Simulation summary

Formula; System; Method; Remark; log₁₀ of the equilibrium fractional surface coverage of the undissociated molecule at 250 °C, reactions excluded
pristine W(110); bis(ethylbenzene)molybdenum adsorbed, 1.13 nm² cell, gas at 10 Pa; transition-state theory on optB88-vdW//r²SCAN+rVV10; "not checked against measurements; a lower, reacted state exists; a structure isn't fully relaxed; crowded by its periodic images; the adsorbed molecule has a nearly broken bond"; 0.0
bare Cu(111); "HfCl4 adsorbed on a full inhibitor layer of ethanol (bound by EtOH → C2H5O* + ½ H2; 4.7 per nm²), 1.48 nm² cell, gas at 10 Pa"; transition-state theory on r²SCAN+rVV10; "not checked against measurements; with estimated vibrations"; -9.9
OH-covered wurtzite CoO(0001) (5.7 bridging OH/nm²) as a model for the native oxide on Co; "bis(ethylcyclopentadienyl)ruthenium adsorbed on a full inhibitor layer of acetylacetone (enol) (bound by Hacac + OH* → C5H7O2* + H2O; 2.8 per nm²), less one molecule per cell,, 1.40 nm² cell, gas at 10 Pa"; transition-state theory on rev-vdW-DF2//r²SCAN+rVV10; "not checked against measurements; this method nearly closes the oxide's gap; with estimated vibrations"; -8.4
hydroxylated m-ZrO₂(1̄11) with 4.5 bridging OH/nm²; "tetrakis(dimethylamido)hafnium adsorbed on a full inhibitor layer of bis(dimethylamino)dimethylsilane (bound by SiMe2(NMe2)2 + H* → SiC4H12N* + C2H7N; 2.3 per nm²), less one molecule per cell,, 1.33 nm² cell, gas at 10 Pa"; transition-state theory on r²SCAN+rVV10; "not checked against measurements; with estimated vibrations"; -2.7
amorphous SiO₂ with 4.1×10¹⁴ OH/cm²; "bis(cyclopentadienyl)ruthenium adsorbed on a full inhibitor layer of bis(dimethylamino)dimethylsilane (bound by SiMe2(NMe2)2 + H* → SiC4H12N* + C2H7N; 2.1 per nm²), less one molecule per cell,, 1.45 nm² cell, gas at 10 Pa"; transition-state theory on ωB97M-V//r²SCAN+rVV10; "not checked against measurements; one patch of a glass that a learned potential made; the reference layer relaxed to a lower form; the slab has a lower form; with estimated vibrations"; -5.4
Cl-capped silicon (100)-(2×1) surface, one Cl on each atom of the dimers; tricarbonyl(2,3-dimethylbutadiene)ruthenium adsorbed, 1.18 nm² cell, gas at 10 Pa; transition-state theory on rev-vdW-DF2//r²SCAN+rVV10; not checked against measurements; -10.2
Cu₂O(100) with 5.6 bridging OH/nm² (model of native copper oxide); "HfCl4 adsorbed on a full inhibitor layer of ethanol (bound by EtOH + OH* → C2H5O* + H2O; 5.6 per nm²), 1.43 nm² cell, gas at 10 Pa"; transition-state theory on HSE06-D3(BJ)//r²SCAN+rVV10; "not checked against measurements; with estimated vibrations"; -9.1
a-Si₃N₄ with an areal density of 4.3 per nm² for NH₂ and 4.3 per nm² for NH; "Mo(CO)6 adsorbed on a full inhibitor layer of pivalic acid (bound by tBuCOOH + NH2* → C5H9O2* + NH3; 3.4 per nm²), 1.16 nm² cell, gas at 10 Pa"; transition-state theory on r²SCAN+rVV10; "not checked against measurements; one patch of a glass that a learned potential made; the slab has a lower form; with estimated vibrations"; -9.8
pristine Ru(0001); "bis(ethylcyclopentadienyl)ruthenium adsorbed on a full inhibitor layer of acetylacetone (enol) (bound by Hacac → C5H7O2* + ½ H2; 2.5 per nm²), less one molecule per cell,, 1.57 nm² cell, gas at 10 Pa"; transition-state theory on optB88-vdW//r²SCAN+rVV10; "not checked against measurements; with estimated vibrations"; -3.6
TiN(100) (clean surface); "bis(cyclopentadienyl)ruthenium adsorbed on a full inhibitor layer of ethanol (bound by EtOH → C2H5O* + ½ H2; 6.7 per nm²), 1.78 nm² cell, gas at 10 Pa"; transition-state theory on rev-vdW-DF2//r²SCAN+rVV10; "not checked against measurements; with estimated vibrations"; -9.3
pristine Mo(110); methoxytrimethylsilane adsorbed, 1.12 nm² cell, gas at 10 Pa; transition-state theory on rev-vdW-DF2//r²SCAN+rVV10; this method missed its lab check on desorption; -6.0
amorphous Al₂O₃ at 7.2 OH per nm² with surface O-WF₅* formed via O-H* + WF₆ → O-WF₅* + HF; H2 adsorbed, 1.11 nm² cell, gas at 10 Pa; transition-state theory on optB88-vdW//r²SCAN+rVV10; "not checked against measurements; one patch of a glass that a learned potential made; the precursor's own reaction is doubtful; the slab has a lower form"; -8.0
amorphous HfO2 with 6.7 OH per nm²; "tetrakis(dimethylamido)hafnium adsorbed on a full inhibitor layer of ethanethiol (bound by EtSH + OH* → C2H5S* + H2O; 3.3 per nm²), less one molecule per cell,, 1.19 nm² cell, gas at 10 Pa"; transition-state theory on ωB97M-V//r²SCAN+rVV10; "not checked against measurements; one patch of a glass that a learned potential made; with estimated vibrations"; -3.2
amorphous TiO₂ with 4.1×10¹⁴ OH/cm²; "tetrakis(dimethylamido)hafnium adsorbed on a full inhibitor layer of (dimethylamino)trimethylsilane (bound by SiMe3(NMe2) + H* → SiC3H9* + C2H7N; 3.4 per nm²), 1.46 nm² cell, gas at 10 Pa"; transition-state theory on r²SCAN+rVV10; "not checked against measurements; one patch of a glass that a learned potential made; with estimated vibrations"; -10.0
amorphous Ta₂O₅ with 4.7×10¹⁴ OH/cm²; acetic acid adsorbed, 1.27 nm² cell, gas at 10 Pa; transition-state theory on rev-vdW-DF2//r²SCAN+rVV10; "not checked against measurements; one patch of a glass that a learned potential made; the slab has a lower form"; -0.6